First-principles data

Calculations on Se-site C (3-fold site) in laitakarite (Bi4Se3) (substituted fraction x = 1/12) with rVV10 (remark: doubtful: the moment doesn't fit the electron count, so bands are partly filled on this k-mesh) yield a total magnetic moment per cell of 0.884 μB and a maximum local spin moment of 0.193 μB.

With GGA-PBEsol, we obtain for Sn-site Ge in Ag2MnSnS4 [I-4, #82] (substituted fraction x = 1/4) a total magnetic moment per cell of 0.000 μB and a maximum local spin moment of 3.982 μB.

Calculations on Se-site Cl (site 3 of 3) in Si2SSe3 [Cm, #8] (substituted fraction x = 1/18) with rVV10 (remark: doubtful: the moment doesn't fit the electron count, so bands are partly filled on this k-mesh) yield a total magnetic moment per cell of 0.777 μB and a maximum local spin moment of 0.095 μB.

Calculations on S-site As in MgCdSTe [I212121, #24] (substituted fraction x = 1/8) with r²SCAN+D3(BJ) yield a total magnetic moment per cell of 1 μB and a maximum local spin moment of 0.413 μB.